{"compound": "Nd2S3", "space_group": "Pnma", "method": "r2SCAN", "formation energy [eV/atom]": -2.39, "lab value": "formation enthalpy = -1125.5 kJ/mol (orthorhombic, 298 K)"}